Computed values

According to DFT-PBEsol, tetragonal InLiO2 (-1% biaxial strain in the (001) plane) (remark: without LO-TO splitting) has a top zone-centre optical mode of 572 cm^-1.
According to DFT-PBEsol, Ga2LiRh (Fm-3m, No. 225) (remark: without LO-TO splitting) has a top zone-centre optical mode of 396 cm^-1.
According to DFT-PBEsol, Li8PbO6 (R-3) (remark: without LO-TO splitting) has a top zone-centre optical mode of 610 cm^-1.
According to PET-OMat-S (machine-learned potential), HfNiRuSi2 (I-4m2, No. 119) (remark: without LO-TO splitting) has a top zone-centre optical mode of 515 cm^-1.